Formula & System & Functional & Remark & Distance from N to the nearest host atom [Å] & Coordination number of N \\
\hline
an extra N atom in amorphous Ta4N & mean over cells, at the most stable site & r2SCAN & a learned potential made the glass & 2.10 & 5.7 \\
one nitrogen atom introduced into the amorphous Ru$_{80}$P$_{20}$ structure & energetically preferred site, mean of the cells & r2SCAN & a learned potential made the glass & 1.93 & 4.3 \\